- zircon-type O4VY: DFT (r2SCAN) E_f -3.34 eV atom⁻¹
- I4Na2Pb [Cmmm, no. 65]: r2SCAN+rVV10+SOC E_f -1.34 eV atom⁻¹
- AlNdSi2 [P-3m1, no. 164]: DFT (PBEsol) E_f -0.52 eV atom⁻¹
- Al3FeI4Y4 [Cm, no. 8]: SevenNet-0 (machine-learned potential) (remark: doubtful: it includes the strain energy of another functional's geometry) E_f -0.94 eV atom⁻¹